Task: estimate the r²SCAN+rVV10 result for trigonal PdRe2O8 [P-3].
Answer: mean atoms-in-molecules (AIM) charge on Pd 1.31 e, mean atoms-in-molecules (AIM) charge on Re 2.93 e and mean atoms-in-molecules (AIM) charge on O -0.90 e

Task: estimate the DFT (r2SCAN) result for Cu3Cr4Te8 [Imm2].
Answer: mean atoms-in-molecules (AIM) charge on Cu 0.20 e, mean atoms-in-molecules (AIM) charge on Cr 1.00 e and mean atoms-in-molecules (AIM) charge on Te -0.58 e